Computed values

MGGAC predicts that orthorhombic ErCoZn (#74) has a net magnetization of 1.37 μB/atom.

SevenNet-l3i5 (machine-learned potential) predicts that cubic PtPdAl$_2$ (#225) has an atomic volume of 14.6 Å³ per atom.

PET-OMat-S (machine-learned potential) gives orthorhombic Ga$_3$N$_2$As (#44) a maximum zone-centre vibrational frequency of the computational cell of 564.6 cm^-1.

SOGGA gives TaZr2 (P6/mmm) a C13 of 66.16 GPa, a C33 of 288.2 GPa, a C44 of 26.93 GPa, a Poisson's ratio (Hill) of 0.361, a polycrystalline P-wave velocity of 4.313 km/s and a polycrystalline shear wave velocity of 2.009 km/s.

r2SCAN+D3(BJ)-ATM gives orthorhombic Al$_4$TiGeO$_{10}$ (#38) a conduction-band effective mass of 4.22 m₀.

AM05 predicts that monoclinic aluminium niobate (AlNbO$_4$) (#13) has an atomic volume of 10.2 Å³ per atom.

r2SCAN+D3(BJ) gives tetragonal Sc$_6$ZnGeN$_8$ (#111) a formation energy per atom of -1.44 eV atom⁻¹.

GFN1-xTB (tight binding) predicts that tetragonal Al$_5$P$_4$As (#119) (pressurized to 2 GPa) has an atomic volume of 20.9 Å³ per atom.